First-principles data

Al4In4S3Se5 (Pm) by HSE06@PBE → calculated E_g 1.7 eV
AlGa5N6 (Cm), point defect V_Ga[0] (site 1 of 5), 24-site supercell by DFT (LDA) (remark: doubtful: the moment doesn't fit the electron count, so bands are partly filled on this k-mesh) → total magnetic moment per cell 2.726 μB, largest single-site spin moment (m_max) 0.242 μB
Ge3Sn (100) (Pmn21), film thickness: 8.4 Å, termination: H by DFT-PBEsol → electron affinity 3.6 eV
MgMnO2 (C2/m), point defect Cr_Mn, substitution level 1/8 by DFT-PBEsol (remark: doubtful) → substitution energy 0.4 eV
MoReS2Te2 (110) (Imm2), d_slab = 5.0 Å by RPBE → work function φ 4.4 eV
Sn3O4 (P42/mbc) by DFT-PBEsol → hole effective mass m_h* harmonically averaged over directions 1.037 mₑ, frequency of the highest optical mode at Γ in the computed cell 594.9 cm-1
β-CSi (110), film thickness: 6.2 Å, termination: H by DFT (LDA) → ionization energy 5.3 eV
AuCsO (100) (Cmcm), d_slab = 11.6 Å by HSE06@PBE → ionization energy 3.6 eV